First-principles data

hydroxylated monoclinic HfO2 (-111) facet with 2.3 terminal OH and 2.3 μ-OH groups per nm², Zr atom (in C7H12NOZr; bonded to O, N and 5 C, and to 2 O of the surface) of the adsorbed product of the step O-Zr(C5H5)(NMe2)2* + H2O → O-Zr(C5H5)(NMe2)(OH)* + HNMe2 (earlier: ZrCp(NMe2)3 binds at O-H and loses NMe2 as HNMe2), coverage 0.76 per nm² / r2SCAN+rVV10 (remark: the product may have lower forms) / d(Zr–O): 2.13 Å / d(Zr–N): 2.21 Å / smallest bond length d(Zr–C): 2.56 Å / longest Zr–C bond: 2.59 Å / shortest Zr–O bond length to the surface: 1.94 Å / length of the longest bond from zirconium to surface oxygen: 2.20 Å